DFT results

Crystal; Symmetry; Case; Theory; Result
Mn6N; P-31m; -; PBEsol+DMFT; "highest long-lived on-site d-electron moment in the paramagnetic (PM) phase 0.544 μ_B; highest instantaneous on-site magnetic moment of the d electrons 2.136 μ_B; quasiparticle mass enhancement factor m*/m_b 1.723"
NiSi2; C2/m; -; PBEsol+DMFT; "highest long-lived on-site d-electron moment in the paramagnetic (PM) phase 0.034 μ_B; highest instantaneous on-site magnetic moment of the d electrons 0.983 μ_B; quasiparticle mass enhancement factor m*/m_b 1.073"
NbPtS2Se2; Pm; -; PBEsol+DMFT; "highest long-lived on-site d-electron moment in the paramagnetic (PM) phase 0.142 μ_B; highest instantaneous on-site magnetic moment of the d electrons 1.685 μ_B; quasiparticle mass enhancement factor m*/m_b 1.057"
ZrCo5; F-43m; -2.4% uniaxial strain along [111]; PBEsol+DMFT; "highest long-lived on-site d-electron moment in the paramagnetic (PM) phase 1.381 μ_B; highest instantaneous on-site magnetic moment of the d electrons 1.771 μ_B"
Ti2CoNiSi2; R3m; +3% biaxial strain in the (0001) plane; PBEsol+DMFT; "highest long-lived on-site d-electron moment in the paramagnetic (PM) phase 0.113 μ_B; highest instantaneous on-site magnetic moment of the d electrons 1.622 μ_B; quasiparticle mass enhancement factor m*/m_b 1.133"
Co2IrNi3Ga2; P-4m2; biaxial ε_∥ = -0.75%, (001) plane; PBEsol+DMFT; "highest long-lived on-site d-electron moment in the paramagnetic (PM) phase 1.064 μ_B; highest instantaneous on-site magnetic moment of the d electrons 1.666 μ_B; quasiparticle mass enhancement factor m*/m_b 2.270"
HfFe4Al8; I4/mmm; pressurized to 10 GPa; PBEsol+DMFT; "highest long-lived on-site d-electron moment in the paramagnetic (PM) phase 0.778 μ_B; highest instantaneous on-site magnetic moment of the d electrons 1.793 μ_B; quasiparticle mass enhancement factor m*/m_b 2.220"
Mg2CrTaN4; P2/m; +0.75% uniaxial strain parallel to [100]; PBEsol+DMFT; "highest long-lived on-site d-electron moment in the paramagnetic (PM) phase 2.844 μ_B; highest instantaneous on-site magnetic moment of the d electrons 3.069 μ_B"
TaRu; P4/mmm; -1.5% uniaxial strain parallel to [001]; PBEsol+DMFT; "highest long-lived on-site d-electron moment in the paramagnetic (PM) phase 0.121 μ_B; highest instantaneous on-site magnetic moment of the d electrons 1.501 μ_B; quasiparticle mass enhancement factor m*/m_b 1.084"
Hf8NiCo3; P4/mmm; biaxial ε_∥ = +2.25%, (001) plane; PBEsol+DMFT; "highest long-lived on-site d-electron moment in the paramagnetic (PM) phase 0.607 μ_B; highest instantaneous on-site magnetic moment of the d electrons 1.518 μ_B; quasiparticle mass enhancement factor m*/m_b 1.565"
PtNi7B4; Cmm2; -; PBEsol+DMFT; "highest long-lived on-site d-electron moment in the paramagnetic (PM) phase 0.091 μ_B; highest instantaneous on-site magnetic moment of the d electrons 1.045 μ_B; quasiparticle mass enhancement factor m*/m_b 1.353"
GdCoPb5; P4/mmm; ε_biax = +2% in the (001) plane, all other strains zero; PBEsol+DMFT; "highest long-lived on-site d-electron moment in the paramagnetic (PM) phase 0.522 μ_B; highest instantaneous on-site magnetic moment of the d electrons 1.512 μ_B; quasiparticle mass enhancement factor m*/m_b 1.496"
TaV3B4; Cm; Imm2 ordered phase; PBEsol+DMFT; "highest long-lived on-site d-electron moment in the paramagnetic (PM) phase 0.074 μ_B; highest instantaneous on-site magnetic moment of the d electrons 1.775 μ_B; quasiparticle mass enhancement factor m*/m_b 1.160"
TiV3W8; P-4m2; -; PBEsol+DMFT; "highest long-lived on-site d-electron moment in the paramagnetic (PM) phase 0.792 μ_B; highest instantaneous on-site magnetic moment of the d electrons 2.071 μ_B; quasiparticle mass enhancement factor m*/m_b 1.354"
Co5NiAl6; Cmmm; -; PBEsol+DMFT; "highest long-lived on-site d-electron moment in the paramagnetic (PM) phase 0.228 μ_B; highest instantaneous on-site magnetic moment of the d electrons 1.323 μ_B; quasiparticle mass enhancement factor m*/m_b 1.436"
Cs2KCrBrCl5; I4mm; -; PBEsol+DMFT; "highest long-lived on-site d-electron moment in the paramagnetic (PM) phase 3.063 μ_B; highest instantaneous on-site magnetic moment of the d electrons 3.222 μ_B"